Calculated properties

| Crystal | Space group | Method | Remark | Enthalpy of formation [eV atom⁻¹] |
|---|---|---|---|---|
| triclinic ordered Ba₀.₇₅Sr₀.₂₅SbH | P1 | PET-OMat-S (machine-learned potential) | - | -0.63 |
| orthorhombic Sn₂Nb | Fddd | r²SCAN | - | -0.12 |
| orthorhombic AuBa₃ | Cmcm | r²SCAN | - | -0.41 |
| tetragonal InPd₂Pu₂ | P4/mbm | PBEsol | not the ground state | -0.57 |